When orthorhombic silicon(IV) selenide [Ibam] (biaxially strained by -1.5% in the (100) plane) is calculated with LDA (remark: doubtful: it relaxed to a cell whose proportions differ from the given one's by over 8%), the harmonic mean of the directional hole effective masses is 0.984 m₀, the strain-induced change in total energy is 2.772 meV atom⁻¹ and the half-trace of the in-plane stress tensor (compression negative) is -1.206 GPa. We ran GGA-PBE on I2N2Pd3Y [Cc] and found that its shortest Y–neighbor distance in the first coordination shell is 2.248 Å and its maximum first-shell Y–neighbour separation r_max is 2.320 Å. When Co2Ni2RuSi10 [I4mm] (biaxially strained by -2.25% in the (001) plane) is calculated with GGA-PBE, the computed energy band gap is 0.00 eV. We ran rVV10 on PtS2Se2Ta [C2/m] and found that its heat of formation is -0.54 eV/atom.